DFT results

Within rev-vdW-DF2 on r²SCAN+rVV10 geometries, one N2 molecule in densified a-SiO₂ (bottleneck of one cell, ring = 9 Si + 9 O, d(bottleneck center–nearest atom) = 2.12 Å in the unperturbed host, guest–host d_min = 2.42 Å for N···O) (remark: not checked against measurements; the glass is a bond-switching model) is found to have an overall permeation barrier along the optimal minimum-energy path (MEP) through the glass, referenced to the isolated gas species of 2.09 eV and a diffusion barrier (highest point on the lowest-barrier path through the glass, relative to the lowest-energy site) of 1.97 eV.

Within r²SCAN+rVV10, one Cl2 molecule in vitreous Si₄O₅N₂ (remark: not checked against measurements; a learned potential made the glass; for the intact gas, which may also react with the glass) is found to have a 5-cell median of the bottleneck energy on the easiest permeation path through the glass, relative to the permeant in vacuum of 2.64 eV, a ZPVE-corrected permeation energy barrier (top of the easiest percolation path through the glass, free gas taken as zero, median over 5 cells) of 2.70 eV, a median diffusion barrier over 5 cells (highest point on the lowest-barrier path through the glass, relative to the lowest-energy site) of 3.15 eV and an activation energy for diffusion with ZPE correction (peak of the most favourable route through the glass, measured from the lowest-energy site, median across 5 cells) of 3.18 eV.

Within r²SCAN on r²SCAN+rVV10 geometries, one He atom in methylated silica glass (SiCOH) with three Si atoms per methyl group (simulation cell Si₃₀C₁₀O₅₅H₃₀) (bottleneck of one cell, ring atoms: 9 Si and 9 O, center to nearest atom of unperturbed glass: 2.13 Å, shortest contact: 2.21 Å for He–H) (remark: not checked against measurements; the glass is a bond-switching model; the top is approximate, as no saddle converged) is found to have an overall permeation barrier along the optimal minimum-energy path (MEP) through the glass, referenced to the isolated gas species of 0.10 eV and a diffusion barrier (highest point on the lowest-barrier path through the glass, relative to the lowest-energy site) of 0.10 eV.

One He atom in a-SiCN:H with 21 at.% H (modeled as Si₄₆N₃₂C₂₆H₂₈) (at the bottleneck of one simulation cell, in a ring of 10 Si, 6 C and 4 N atoms, centered 1.73 Å from the nearest atom of the unperturbed glass, shortest contact He–H 1.93 Å) was studied in rev-vdW-DF2 on r²SCAN+rVV10 geometries (remark: not checked against measurements; the glass is a bond-switching model), where its overall permeation barrier along the optimal minimum-energy path (MEP) through the glass, referenced to the isolated gas species equals 0.22 eV and its diffusion barrier (highest point on the lowest-barrier path through the glass, relative to the lowest-energy site) equals 0.26 eV.

One Xe atom in amorphous Si₄₀O₄₀N₁₈C₁₀H₁₄ cell representing SiOCN with 11 at.% H (at the bottleneck of one simulation cell, in a ring of 9 Si, 6 N and 3 O atoms, centered 1.75 Å from the nearest atom of the unperturbed glass, shortest contact Xe–H 2.48 Å) was studied in rev-vdW-DF2 on r²SCAN+rVV10 geometries (remark: not checked against measurements; the glass is a bond-switching model), where its overall permeation barrier along the optimal minimum-energy path (MEP) through the glass, referenced to the isolated gas species equals 2.50 eV and its diffusion barrier (highest point on the lowest-barrier path through the glass, relative to the lowest-energy site) equals 2.84 eV.

One He atom in vitreous Al₃O₃N was studied in r²SCAN+rVV10 (remark: not checked against measurements; a learned potential made the glass), where its 5-cell median of the bottleneck energy on the easiest permeation path through the glass, relative to the permeant in vacuum equals 1.88 eV, its ZPVE-corrected permeation energy barrier (top of the easiest percolation path through the glass, free gas taken as zero, median over 5 cells) equals 1.97 eV, its median diffusion barrier over 5 cells (highest point on the lowest-barrier path through the glass, relative to the lowest-energy site) equals 1.59 eV and its activation energy for diffusion with ZPE correction (peak of the most favourable route through the glass, measured from the lowest-energy site, median across 5 cells) equals 1.62 eV.

Within rev-vdW-DF2 on r²SCAN+rVV10 geometries, one CO molecule in amorphous SiN:H containing 20 at.% hydrogen (modeled as Si₄₄N₆₂H₂₆) (bottleneck of one cell, ring atoms: 6 Si and 6 N, center to nearest atom of unperturbed glass: 0.84 Å, shortest contact: 1.89 Å for C–H) (remark: not checked against measurements; the glass is a bond-switching model; for the intact gas, which may also react with the glass) is found to have an overall permeation barrier along the optimal minimum-energy path (MEP) through the glass, referenced to the isolated gas species of 3.41 eV and a diffusion barrier (highest point on the lowest-barrier path through the glass, relative to the lowest-energy site) of 3.82 eV.

Within r²SCAN on r²SCAN+rVV10 geometries, one Kr atom in amorphous SiO₂ with one OH group per six Si atoms (Si₃₆O₇₅H₆ model) (bottleneck of one cell, ring atoms: 10 Si and 10 O, center to nearest atom of unperturbed glass: 0.55 Å, shortest contact: 2.52 Å for Kr–H) (remark: not checked against measurements; the glass is a bond-switching model) is found to have an overall permeation barrier along the optimal minimum-energy path (MEP) through the glass, referenced to the isolated gas species of 2.53 eV and a diffusion barrier (highest point on the lowest-barrier path through the glass, relative to the lowest-energy site) of 2.58 eV.

One Kr atom in hydrogenated amorphous carbon with 36 atomic percent hydrogen (simulated as C₉₆H₅₄) (one simulation cell's bottleneck, ring of 21 C atoms, centered 1.72 Å from the closest atom of the pristine glass, closest contact Kr···H = 2.11 Å) was studied in PBE0-D3(BJ) on r²SCAN+rVV10 geometries (remark: not checked against measurements; the glass is a bond-switching model), where its overall permeation barrier along the optimal minimum-energy path (MEP) through the glass, referenced to the isolated gas species equals 2.69 eV and its diffusion barrier (highest point on the lowest-barrier path through the glass, relative to the lowest-energy site) equals 2.14 eV.

Within r²SCAN+rVV10, one He atom in hydrogenated amorphous silicon carbide (SiC:H) with 42% H (modelled as Si40C44H60) (at one cell's bottleneck, in a ring of 9 Si and 9 C atoms, centred 1.66 Å from the nearest atom of the undisturbed glass, closest contact He to H 1.94 Å) (remark: not checked against measurements; the glass is a bond-switching model) is found to have an overall permeation barrier along the optimal minimum-energy path (MEP) through the glass, referenced to the isolated gas species of 0.58 eV, a diffusion barrier (highest point on the lowest-barrier path through the glass, relative to the lowest-energy site) of 0.62 eV and a zero-point energy correction to the permeation barrier of 0.05 eV.

Within r²SCAN+rVV10, one CH4 molecule in organosilicate glass (SiCOH) with one methyl group to each Si (modelled as Si22C22O33H66) (at one cell's bottleneck, centred 1.76 Å from the nearest atom of the undisturbed glass, closest contact H to H 2.08 Å) (remark: not checked against measurements; the glass is a bond-switching model; the gas only turns or shifts at the saddle; a lower path may be missing; the top is approximate, as no saddle converged) is found to have an overall permeation barrier along the optimal minimum-energy path (MEP) through the glass, referenced to the isolated gas species of 0.52 eV, a diffusion barrier (highest point on the lowest-barrier path through the glass, relative to the lowest-energy site) of 0.76 eV and a zero-point energy correction to the permeation barrier of 0.08 eV.

Within r²SCAN on r²SCAN+rVV10 geometries, one Kr atom in vitreous Al₂O₃ (bottleneck of one cell, ring = 5 Al + 5 O, d(bottleneck center–nearest atom) = 1.56 Å in the unperturbed host, guest–host d_min = 2.46 Å for Kr···O) (remark: not checked against measurements; a learned potential made the glass; bonds of the glass change; one of the path's saddles is unconfirmed, so the barrier may be too low; a lower path may be missing; the top is approximate, as no saddle converged) is found to have an overall permeation barrier along the optimal minimum-energy path (MEP) through the glass, referenced to the isolated gas species of 6.81 eV and a diffusion barrier (highest point on the lowest-barrier path through the glass, relative to the lowest-energy site) of 5.18 eV.

Within r²SCAN on r²SCAN+rVV10 geometries, one Kr atom in vitreous HfO₂ (in the limiting constriction of one cell, whose centre lies 1.18 Å from the nearest atom of the undistorted network, shortest contact 2.43 Å for Kr···O) (remark: not checked against measurements; a learned potential made the glass; bonds of the glass change; the gas only turns or shifts at the saddle; the barrier is only a lower bound for its path; a lower path may be missing) is found to have an overall permeation barrier along the optimal minimum-energy path (MEP) through the glass, referenced to the isolated gas species of 7.75 eV and a diffusion barrier (highest point on the lowest-barrier path through the glass, relative to the lowest-energy site) of 5.04 eV.

One NH3 molecule in B/P co-doped amorphous silica (3 B and 2 P per 14 Si, Si₂₈B₆P₄O₇₅ supercell) (bottleneck in one cell, ring of 5 Si + 1 B + 1 P + 7 O, center 2.14 Å from the closest atom of the pristine glass, closest contact d(H–O) = 2.12 Å) was studied in PBE0-D3(BJ) on r²SCAN+rVV10 geometries (remark: not checked against measurements; the glass is a bond-switching model; a lower path may be missing), where its overall permeation barrier along the optimal minimum-energy path (MEP) through the glass, referenced to the isolated gas species equals 0.39 eV and its diffusion barrier (highest point on the lowest-barrier path through the glass, relative to the lowest-energy site) equals 1.39 eV.

Within rev-vdW-DF2 on r²SCAN+rVV10 geometries, one Ne atom in organosilica glass (SiCOH) with Si:CH3 = 3:2 (model composition Si₂₇C₁₈O₄₅H₅₄) (in the limiting constriction of one cell, whose centre lies 2.07 Å from the nearest atom of the undistorted network, shortest contact 2.48 Å for Ne···H) (remark: not checked against measurements; the glass is a bond-switching model) is found to have an overall permeation barrier along the optimal minimum-energy path (MEP) through the glass, referenced to the isolated gas species of 0.07 eV and a diffusion barrier (highest point on the lowest-barrier path through the glass, relative to the lowest-energy site) of 0.11 eV.

Within rev-vdW-DF2 on r²SCAN+rVV10 geometries, one Cl2 molecule in P2O5-SiO2 glass with an atomic ratio Si:P of 8:1 (model composition Si₃₂P₄O₇₄) (in the limiting constriction of one cell, whose centre lies 1.71 Å from the nearest atom of the undistorted network, shortest contact 2.73 Å for Cl···O) (remark: not checked against measurements; the glass is a bond-switching model; the gas only turns or shifts at the saddle) is found to have an overall permeation barrier along the optimal minimum-energy path (MEP) through the glass, referenced to the isolated gas species of 1.87 eV and a diffusion barrier (highest point on the lowest-barrier path through the glass, relative to the lowest-energy site) of 2.43 eV.

Within PBE0-D3(BJ) on r²SCAN+rVV10 geometries, one triplet O2 molecule in amorphous Si₂₈B₂₄N₅₄C₈H₁₀ cell representing SiBCN with 8 at.% H (migration bottleneck in a single cell, within a ring of 2 Si, 5 B, 2 C and 5 N, nearest atom of the unperturbed glass 1.31 Å from the center, O–H the shortest contact at 1.96 Å) (remark: not checked against measurements; the glass is a bond-switching model; the search can miss sites where the gas takes an electron or reacts; for the intact gas, which may also react with the glass) is found to have an overall permeation barrier along the optimal minimum-energy path (MEP) through the glass, referenced to the isolated gas species of 1.57 eV and a diffusion barrier (highest point on the lowest-barrier path through the glass, relative to the lowest-energy site) of 1.85 eV.

One H2 molecule in silicon (amorphous, hydrogenated, 10 at.% H, cell formula H₁₂Si₁₀₈) (in the limiting constriction of one cell, whose centre lies 2.23 Å from the nearest atom of the undistorted network, shortest contact 2.25 Å for H···Si) was studied in r²SCAN on r²SCAN+rVV10 geometries (remark: not checked against measurements; a learned potential made the glass; for the intact gas, which may also react with the glass; the gas only turns or shifts at the saddle; the barrier is only a lower bound for its path), where its overall permeation barrier along the optimal minimum-energy path (MEP) through the glass, referenced to the isolated gas species equals 1.51 eV and its diffusion barrier (highest point on the lowest-barrier path through the glass, relative to the lowest-energy site) equals 1.25 eV.

One He atom in amorphous Nb2O5 (at one cell's bottleneck, in a ring of 6 Nb and 6 O atoms, centred 1.95 Å from the nearest atom of the undisturbed glass, closest contact He to O 2.25 Å) was studied in r²SCAN+rVV10 (remark: not checked against measurements; a learned potential made the glass), where its overall permeation barrier along the optimal minimum-energy path (MEP) through the glass, referenced to the isolated gas species equals 0.53 eV, its diffusion barrier (highest point on the lowest-barrier path through the glass, relative to the lowest-energy site) equals 0.57 eV and its zero-point energy correction to the permeation barrier equals 0.06 eV.

One Xe atom in fluorinated silica glass (SiOF) at 7 at.% F (simulated as Si₃₆F₈O₆₈) (in the limiting constriction of one cell, whose centre lies 2.28 Å from the nearest atom of the undistorted network, shortest contact 3.02 Å for Xe···O) was studied in rev-vdW-DF2 on r²SCAN+rVV10 geometries (remark: not checked against measurements; the glass is a bond-switching model), where its overall permeation barrier along the optimal minimum-energy path (MEP) through the glass, referenced to the isolated gas species equals 1.02 eV and its diffusion barrier (highest point on the lowest-barrier path through the glass, relative to the lowest-energy site) equals 1.38 eV.

Within r²SCAN+rVV10, one Xe atom in a-SiCN:H with 39 at.% H (modeled as Si₃₆N₂₂C₂₈H₅₄) (remark: not checked against measurements; the glass is a bond-switching model) is found to have a 5-cell median of the bottleneck energy on the easiest permeation path through the glass, relative to the permeant in vacuum of 1.46 eV, a ZPVE-corrected permeation energy barrier (top of the easiest percolation path through the glass, free gas taken as zero, median over 5 cells) of 1.48 eV, a median diffusion barrier over 5 cells (highest point on the lowest-barrier path through the glass, relative to the lowest-energy site) of 1.50 eV and an activation energy for diffusion with ZPE correction (peak of the most favourable route through the glass, measured from the lowest-energy site, median across 5 cells) of 1.50 eV.

One N2 molecule in vitreous Al₂SiO₅ (at the bottleneck of one simulation cell, within a ring of 3 Al, 3 Si and 6 O, centered 1.95 Å from the nearest atom of the unperturbed glass, shortest contact N···O 2.25 Å) was studied in r²SCAN+rVV10 (remark: not checked against measurements; a learned potential made the glass; bonds of the glass change; the top is approximate, as no saddle converged), where its overall permeation barrier along the optimal minimum-energy path (MEP) through the glass, referenced to the isolated gas species equals 2.91 eV and its zero-point energy correction to the permeation barrier equals 0.07 eV.

One NH3 molecule in amorphous Si₄₂C₁₀O₆₄ cell representing H-free SiOC with 9 at.% C (at the bottleneck of one simulation cell, within a ring of 14 Si, 2 C and 12 O, centered 2.97 Å from the nearest atom of the unperturbed glass, shortest contact H···O 2.45 Å) was studied in PBE0-D3(BJ) on r²SCAN+rVV10 geometries (remark: not checked against measurements; the glass is a bond-switching model; for the intact gas, which may also react with the glass; a lower path may be missing), where its overall permeation barrier along the optimal minimum-energy path (MEP) through the glass, referenced to the isolated gas species equals -0.24 eV and its diffusion barrier (highest point on the lowest-barrier path through the glass, relative to the lowest-energy site) equals 0.51 eV.

One N2 molecule in amorphous Si2N2O (at one cell's bottleneck, in a ring of 5 Si, 4 N and 1 O atoms, centred 1.87 Å from the nearest atom of the undisturbed glass, closest contact N to O 2.18 Å) was studied in PBE0-D3(BJ) on r²SCAN+rVV10 geometries (remark: not checked against measurements; a learned potential made the glass; for the intact gas, which may also react with the glass), where its overall permeation barrier along the optimal minimum-energy path (MEP) through the glass, referenced to the isolated gas species equals 4.74 eV and its diffusion barrier (highest point on the lowest-barrier path through the glass, relative to the lowest-energy site) equals 4.55 eV.

Within r²SCAN on r²SCAN+rVV10 geometries, one H2O molecule in hybrid organosilica glass (SiCOH) with CH₂ substituted for one in four bridging oxygens (simulation cell Si₃₂C₁₆O₄₈H₃₂) (in the limiting constriction of one cell, whose centre lies 1.75 Å from the nearest atom of the undistorted network, shortest contact 1.89 Å for H···O) (remark: not checked against measurements; the glass is a bond-switching model) is found to have an overall permeation barrier along the optimal minimum-energy path (MEP) through the glass, referenced to the isolated gas species of -0.03 eV and a diffusion barrier (highest point on the lowest-barrier path through the glass, relative to the lowest-energy site) of 0.41 eV.